First-principles data

At the rev-vdW-DF2 level, Ti(CH2)Cl3(ads) on Ti5Si3(0001) with Si/Ti termination (remark: the program warned about an electronic state) shows a longest C-H bond length within the adsorbate of 1.17 Å and a longest Ti-Cl bond length within the adsorbate of 2.50 Å. According to rev-vdW-DF2, CH3CH2OH/Rh(111) with 1.9 EtCp nm⁻² preadsorbed (1.57 nm² cell) has a longest C-H bond length within the adsorbate of 1.11 Å, a C-C bond length within the adsorbate of 1.51 Å, a C-O bond length within the adsorbate of 1.43 Å and a O-H bond length within the adsorbate of 0.99 Å.